monoclinic CdMgO7Zn5 (Cm) was studied in MACE-MPA-0 (machine-learned potential) (remark: without LO-TO splitting), where its top zone-centre optical mode equals 542 1/cm. tetragonal FeNiPt2 (P4/mmm) was studied in HSE06 hybrid DFT, where its cell volume per atom equals 13.8 Å^3/atom. Within DFT (PBEsol), rhombohedral CdCuSr2 (R3m) is found to have a compression modulus of 22 GPa. Within MS1, rhombohedral GeNaP (R3m) is found to have a calculated lowest direct bandgap of 2.091 eV. Experimentally, CuNiO2 (phase not stated) has a band gap of 2.4 eV (sol-gel film on p-Si). orthorhombic CuNiO2 (Pmmm) was studied in HSE06 hybrid DFT (remark: doubtful: it relaxed to a cell whose proportions differ from the given one's by over 8%), where its calculated electronic band gap equals 0.26 eV. orthorhombic AuI2Li4N (Immm) was studied in PBEsol+U, where its elastic Debye temperature θ_D equals 215.8 K. tetragonal RuSiY (P4/nmm) was studied in PET-OMat-S (machine-learned potential), where its compression modulus equals 98 GPa. Within r2SCAN meta-GGA, CaFeF6 (R-3) is found to have a spin polarization near E_F of 100 % and a maximum local spin moment of 3.390 μB.